First-principles data

cubic silicon in Fd-3m, vanadium impurity on silicon site at an intrinsic (vacancy-type) Frank partial dislocation, Burgers vector 1/3⟨111⟩, line along ⟨110⟩, fault plane (111), core structure: 5/7 ring, with every atom fourfold, one defect per 15.4 Å of line / r2SCAN (remark: not checked against measurements) / ε(0/-1) − E<sub>VBM</sub> in the bulk 0.10 eV
cubic gallium antimonide in F-43m, interstitial Zn at the core of the 90° Shockley partial dislocation with Ga core atoms, Burgers vector 1/6⟨112⟩, line along ⟨110⟩, glide plane (111), core structure: glide set, with the double-period reconstruction, one defect per 17.3 Å of line / r2SCAN (remark: not checked against measurements) / ε(+2/0) − E<sub>VBM</sub>,bulk at the core 0.18 eV
cubic cadmium telluride in F-43m, interstitial Cu at the core of the 30° Shockley partial dislocation with Cd core atoms, Burgers vector 1/6⟨112⟩, line along ⟨110⟩, glide plane (111), core structure: glide set, unreconstructed, one defect per 18.5 Å of line / HSE06 on r²SCAN geometries (remark: not checked against measurements; includes the potential of a charged line, which depends on the cell) / ε(+1/-1) − E<sub>VBM</sub>,bulk at the core 1.20 eV
cubic indium phosphide in F-43m, Ga_P at the P core of the 90° Shockley partial dislocation, Burgers vector 1/6⟨112⟩, line along ⟨110⟩, glide plane (111), core structure: glide set, with the double-period reconstruction, one defect per 16.7 Å of line / r2SCAN (remark: not checked against measurements) / ε(-1/-2) − E<sub>VBM</sub>,bulk at the core 0.73 eV / ε(+1/0) − E<sub>VBM</sub> in the bulk 0.26 eV / ε(0/-1) − E<sub>VBM</sub> in the bulk 0.54 eV / ε(-1/-2) − E<sub>VBM</sub> in the bulk 0.87 eV
AlSb in F-43m, Si on Al's site at the Sb core of the 30° Shockley partial, Burgers vector 1/6⟨112⟩, line along ⟨110⟩, glide plane (111), core structure: glide set, with its core atoms paired along the line, one defect per 17.5 Å of line / r2SCAN (remark: not checked against measurements) / ε(+1/0) − E<sub>VBM</sub> in the bulk 1.23 eV / ε(0/-1) − E<sub>VBM</sub> in the bulk 1.39 eV
hexagonal aluminum nitride in P6<sub>3</sub>mc, Ni substituting for Al at a c-type threading screw dislocation (TSD), b = [0001], u = [0001], lowest-energy core of those found, linear defect density 1/(10.0 Å) / r2SCAN (remark: not checked against measurements) / ε(+1/0) − E<sub>VBM</sub>,bulk at the core 1.71 eV / ε(0/-1) − E<sub>VBM</sub>,bulk at the core 1.91 eV / ε(+1/0) − E<sub>VBM</sub> in the bulk 0.08 eV / ε(0/-1) − E<sub>VBM</sub> in the bulk 2.02 eV / ε(-1/-2) − E<sub>VBM</sub> in the bulk 4.18 eV
cubic gallium arsenide in F-43m, As_Ga at the As-core Lomer edge dislocation, Burgers vector 1/2⟨110⟩, line along ⟨110⟩, glide plane (001), core structure: 5/7 ring, one defect per 16.0 Å of line / r2SCAN (remark: not checked against measurements; the crystal between the cell's cores is strongly sheared) / ε(+2/+1) − E<sub>VBM</sub> in the bulk 0.22 eV / ε(+1/0) − E<sub>VBM</sub> in the bulk 0.61 eV